## RbH2SeI (Pmma, orthorhombic)
diffusion Monte Carlo on cohesion (with LDA's fixed nodes, against r²SCAN+rVV10) results
DMC correction to the cohesive energy: -0.01 eV per atom

## CaY2HfSe6 (Fdd2, orthorhombic)
DFT (r2SCAN) results
mass per unit volume: 5.19 g/cm³
energy above the lowest-energy combination of other phases: 49 meV atom⁻¹
energy of cohesion: 5.17 eV per atom

## Cu2RuWO6 (P2/c, monoclinic)
DFT (r2SCAN) results
V/N: 13.2 Å3/atom

## Bi4Fe2O9 (Pc)
r²SCAN+U results
enthalpy of formation: -1.42 eV per atom